Computed values

Ce<sub>2</sub>Ru<sub>2</sub>Sn (Cmmm) by r²SCAN => average interband ε₂ between 800 and 2500 nm 36
Sc8P3Te3Se (R-3m) by r²SCAN => average interband ε₂ between 800 and 2500 nm 14
La<sub>2</sub>PdPt (Amm2) by r²SCAN => average interband ε₂ between 800 and 2500 nm 17
ThPtAl<sub>4</sub>Ge<sub>2</sub> (R-3m) by r²SCAN => average interband ε₂ between 800 and 2500 nm 20
Y<sub>6</sub>SbAs<sub>3</sub>Se<sub>2</sub> (C2/m) by r2SCAN+rVV10 => average interband ε₂ between 800 and 2500 nm 1.5
Co<sub>4</sub>ZnGa<sub>11</sub> (P2/m) by r²SCAN => average interband ε₂ between 800 and 2500 nm 18
AgMg<sub>5</sub>Se<sub>6</sub> (C2/m) by r²SCAN => average interband ε₂ between 800 and 2500 nm 5.2
Pd6P (P21/c) by r²SCAN => average interband ε₂ between 800 and 2500 nm 45
Zr<sub>3</sub>GaP (Cmcm) by r²SCAN => average interband ε₂ between 800 and 2500 nm 36
Nb<sub>4</sub>GaC<sub>2</sub>Sb (P-6m2) by r²SCAN => average interband ε₂ between 800 and 2500 nm 39
ScZrSnC (P-3m1) by r²SCAN => average interband ε₂ between 800 and 2500 nm 22
Ba<sub>2</sub>Pd<sub>2</sub>As (C2/m) by r2SCAN+rVV10 => average interband ε₂ between 800 and 2500 nm 15
CaPd<sub>7</sub>Ge<sub>2</sub> (I4/mmm) by r²SCAN => average interband ε₂ between 800 and 2500 nm 38
NdPtSn (P-62m) by r²SCAN => average interband ε₂ between 800 and 2500 nm 20
Zr2ZnAl3 (R-3m) by r²SCAN => average interband ε₂ between 800 and 2500 nm 32
TiTaNi<sub>4</sub> (P4/mmm) by r²SCAN => average interband ε₂ between 800 and 2500 nm 18
LaAuSb2 (P4/nmm) by r2SCAN+rVV10 => average interband ε₂ between 800 and 2500 nm 17
La<sub>4</sub>SbAs<sub>2</sub>S (Imma) by r2SCAN+rVV10 => average interband ε₂ between 800 and 2500 nm 1.1
PdAu<sub>6</sub>In (P-6m2) by r²SCAN => average interband ε₂ between 800 and 2500 nm 34
Zr<sub>6</sub>RhZn<sub>5</sub> (Immm) by r²SCAN => average interband ε₂ between 800 and 2500 nm 41
MgAu<sub>5</sub>Al (P4/mmm) by r²SCAN => average interband ε₂ between 800 and 2500 nm 43
YbCu2Mo3O12 (P21/m) by r2SCAN+U => average interband ε₂ between 800 and 2500 nm 0.25
ZrRhSi3 (Cmmm) by r²SCAN => average interband ε₂ between 800 and 2500 nm 28
SrHfRh<sub>2</sub> (P4/mmm) by r²SCAN => average interband ε₂ between 800 and 2500 nm 36
SrMgAgGe<sub>2</sub> (I-4m2) by r²SCAN => average interband ε₂ between 800 and 2500 nm 9.5
SmCuAl (P-62m) by r²SCAN => average interband ε₂ between 800 and 2500 nm 35
ordered Mg<sub>1.5</sub>Hg<sub>0.5</sub>Pt (P4/mmm) by r²SCAN => average interband ε₂ between 800 and 2500 nm 33
Y<sub>2</sub>Ir<sub>3</sub>Ge (P6<sub>3</sub>/mmc) by r²SCAN => average interband ε₂ between 800 and 2500 nm 39
Ba<sub>2</sub>RhAu (P2<sub>1</sub>/m) by r²SCAN => average interband ε₂ between 800 and 2500 nm 24
La<sub>3</sub>HfBi<sub>5</sub> (P6<sub>3</sub>/mcm) by r2SCAN+rVV10 => average interband ε₂ between 800 and 2500 nm 21
MnRhPtGa (Pmmm) by r²SCAN => average interband ε₂ between 800 and 2500 nm 37
ScFe<sub>2</sub>BP (I4mm) by r²SCAN => average interband ε₂ between 800 and 2500 nm 29